Simulation summary

Task: estimate the HSE06 hybrid DFT result for HfZnN2 in P3m1.
Answer: calculated band gap E_g 3.4 eV

Q: What does HSE06 hybrid DFT give for Sr7AgTi6Ir2O24 in P1?
A: The ΔH_f is -2.7 eV atom⁻¹.